Simulation summary

Calculations on Se on O's site in wurtzite ZnO [P63mc] (neutral, 1e20 defects/cm³) with HSE06 (partly with r2SCAN force constants) + T-matrix and Boltzmann transport (remark: the same calculation in r2SCAN missed its lab check; the longest shear waves are probably too slow) yield an avg. phonon-defect relaxation rate 1/τ_def (f = 0.5 THz) of 0.024 ns⁻¹ and an avg. phonon-defect relaxation rate 1/τ_def (f = 1 THz) of 0.57 ns⁻¹. Calculations on indium at the carbon position (In(C)) in 4H-silicon carbide (4H polytype, hexagonal (h) C site, charge +1, 2 unpaired electrons, no free-carrier scattering, 1e20 defects/cm³) with HSE06 (partly with r2SCAN force constants) + T-matrix and Boltzmann transport (remark: the same calculation in r2SCAN missed its lab check on dopants that give free carriers; the defect's scattering is probably a little low; leaves out scattering by the defect's spin or reorientation; from a small supercell, whose images affect the defect strongly) yield an avg. phonon-defect relaxation rate 1/τ_def (f = 2 THz) of 3.9 ns⁻¹, an avg. phonon-defect relaxation rate 1/τ_def (f = 3 THz) of 630 ns⁻¹, an avg. phonon-defect relaxation rate 1/τ_def (f = 4 THz) of 160 ns⁻¹, an avg. phonon-defect relaxation rate 1/τ_def (f = 6 THz) of 130 ns⁻¹, an avg. phonon-defect relaxation rate 1/τ_def (f = 8 THz) of 200 ns⁻¹ and an avg. phonon-defect relaxation rate 1/τ_def (f = 12 THz) of 150 ns⁻¹.